Task: estimate the r2SCAN on HSE06 geometries result for the vacancy–hydrogen complex (V(Zn)–H(i)) in ZnO (charge +1, spin 1, about Cs symmetry, nucleus: Zn with 4 O at 1.94 to 2.01 Å, 2.01 Å from the atom with the most spin, mean of 2 alike, the lower in isotropic coupling's size of 2 such) (remark: the isotropic part lacks core polarization).
Answer: isotropic ⁶⁷Zn hyperfine coupling a -9.97 MHz and axial ⁶⁷Zn hyperfine coupling b (A∥ = a + 2b) -1.06 MHz